compound  space group  theory  median optical excitation energy [eV]
trigonal HgSiS  P3m1  v2-sregTM  2.010